DFT results

At the HSE06 hybrid DFT level, the point defect Ag$_\text{Si}$ in SiC$_{2}$N$_{4}$ in Pn$\bar{3}$m, no. 224 (1 of 4 replaced) shows a calculated largest energy gap near the Fermi level of 3.320 eV, a calculated energy separation between the highest filled and lowest empty states of 0.377 eV, a total spin magnetic moment of the cell of 1 Bohr magnetons and a largest single-site spin moment (m$_{max}$) of 0.084 Bohr magnetons.